First-principles data

- PdPt3Se8 in R-3: LDA+SOC (remark: doubtful: it includes the strain energy of another functional's geometry) mixing energy relative to PdSe2 and PtSe2 in the Pbca structure -2.415 meV per atom